Simulation summary

r²SCAN predicts that the scandium indium nitride Sc₅InN₅ [P4/mmm, No. 123] has a formation energy from the elements of -1.9 eV per atom.

r2SCAN+U predicts that a neutral vacancy on the O sublattice in nickel niobium oxide Ni₄Nb₂O₉ [Pbcn, No. 60] has a net moment change per monovacancy (ΔM_vac) of 0.00 Bohr magnetons.

r²SCAN gives Na₂BiSbO₆ [Pnn2, No. 34] a shear modulus G of 49 GPa and an E of 127 GPa.

r²SCAN gives the cesium copper zirconium selenide CsCuZrSe₃ [Cmcm, No. 63] (elements: metals) an E_form of the lowest-energy stoichiometric antisite pair of 1.98 eV.

r²SCAN predicts that a (112̄)-oriented surface of barium tungsten oxide Ba₄WO₇ [C2/c, No. 15] has a γ_surf of 0.7 J/m^2.

r2SCAN+rVV10 predicts that the cesium cadmium sulfide Cs₂Cd₃S₄ [Ibam, No. 72] has a density of 4.68 g/cm³, a decomposition energy ΔEd (compound minus competing phases) of 20 meV/atom and an atomisation energy per atom of 3.03 eV per atom.

r²SCAN gives the Zr-Ta-Re compound Zr₂TaRe₃ [R3̄m, No. 166] a density of 14.14 g/cm³, a decomposition energy ΔEd (compound minus competing phases) of 13 meV/atom, an atomisation energy per atom of 7.39 eV per atom and a DOS at the Fermi level of 0.63 per eV per atom.

the study of a defect (r2SCAN, against HSE06's band edges, with one trapped carrier's self-interaction removed) predicts that a Sb-for-Te substitution in Rb₃TlCu₂Nb₂O₂Te₆ [P2₁, No. 4] has a defect formation energy at mid-gap under the most favorable growth conditions of 1.35 eV.

r2SCAN+rVV10 gives Be3SiPS2Cl3 [Fmm2] a total magnetic moment per atom of 0.0 μ_B/atom.

r²SCAN gives a (113)-oriented surface of Mn-Ni-Al compound Mn₇Ni₈Al₅ [P4/mmm, No. 123] a γ_surf of 2.0 J/m^2.

r²SCAN gives the lithium nickel molybdenum oxide LiNi₇Mo₈O₃₂ [P2, No. 3] a formation energy from the elements of -1.9 eV per atom.

r2SCAN+rVV10 gives D022 NbPd₃ [I4/mmm, No. 139] a density of 11.33 g/cm³, a decomposition energy ΔEd (compound minus competing phases) of -44 meV/atom, an atomisation energy per atom of 5.47 eV per atom and a DOS at the Fermi level of 0.45 per eV per atom.

HSE06 gives Ba₂CaB₂N₄ [R3̄m, No. 166] a total magnetic moment per atom of 0.0 μ_B/atom.

BEEF-vdW, on RPBE's structures predicts that the (4-3-11) surface of Au12As [R-3] (slab: large) has an adsorption energy ΔE_ads of HCOO calculated with the BEEF-vdW functional of -0.27 eV.

HSE06 gives the bismuth zinc rhenium oxide BiZnReO₆ [P2₁2₁2, No. 18] a computed smallest direct band-gap energy Eg,dir of 3.23 eV.

r²SCAN gives the (101) surface of TiAl2Ge [Cmcm] a workfunction of 4.2 eV.

r2SCAN+rVV10 predicts that the silver vanadium sulfide Ag₃VS₄ [Pmn2₁, No. 31] has a density of 4.83 g/cm³, a decomposition energy ΔEd (compound minus competing phases) of -5 meV/atom and an atomisation energy per atom of 3.81 eV per atom.

r2SCAN+rVV10 gives Nb₄KrF₂₂ [P1̄, No. 2] a volume per atom of 15 Å^3/atom.

HSE06 predicts that the indium gallium fluoride InGaF₄ [Cmcm, No. 63] has a computed Eg of 3.7 eV.

HSE06 predicts that Ac₉Sb₄As₂N₃ [Pnma, No. 62] has a computed Eg of 0.7 eV.

r2SCAN+rVV10 gives Ca4AgAsSe2 [I4/mmm] a volume per atom of 27 Å^3/atom.

r²SCAN gives a neutral vacancy on the Ga sublattice in Hf-Au-Ga compound Hf₃AuGa [Pmn2₁, No. 31] (Ga-rich) a defect formation enthalpy ΔHf of 2.7 eV.

r²SCAN gives a neutral vacancy on the O sublattice in CdSiO₃ [P1̄, No. 2] (O-rich) a defect formation enthalpy ΔHf of 4.5 eV.

r²SCAN gives the cadmium gallium aluminum nitride CdGa₃₂Al₃N₃₆ [P3, No. 143] a volume per atom of 11 Å^3/atom.

r2SCAN+U+rVV10 predicts that Ni3Mo4O15 [P-1] has a shear modulus G of 40 GPa and an E of 108 GPa.

r²SCAN predicts that Cu₂SiO₃ [Immm, No. 71] has a computed smallest direct band-gap energy Eg,dir of 1.91 eV.

r²SCAN predicts that a (0001)-oriented surface of platinum niobium nitride Pt₂Nb₄N₃ [P3̄m1, No. 164] (slab: large) has a r²SCAN adsorption energy of F of 0.22 eV.

r2SCAN+rVV10 predicts that GdAgHg6Cd4Te4Se8 [P1] has a density of 6.84 g/cm³, a decomposition energy ΔEd (compound minus competing phases) of 100 meV/atom and an atomisation energy per atom of 2.49 eV per atom.

r²SCAN predicts that DyMgB₅O₁₀ [P2₁/c, No. 14] has an equilibrium crystal shape (ECS) elongation of 1.13, an equilibrium crystal shape (ECS) flatness of 1.27, a Wulff area fraction of the main facet family of 25 %, a mean surface energy of the equilibrium morphology of 1.12 J/m^2, an E_form (5 nm NP) of -2.834 eV per atom and an equilibrium morphology sphericity of 0.92.

G0W0 with spin-orbit coupling gives rhombohedral RbGeI₃ a computed Eg of 1.2 eV.

r2SCAN+rVV10 predicts that Ge3O5(OH)2 [C2] has a shear modulus G of 84 GPa and an E of 201 GPa.

HSEsol gives GaAsO₄ [I4̄, No. 82] a total magnetic moment per atom of 0.0 μ_B/atom.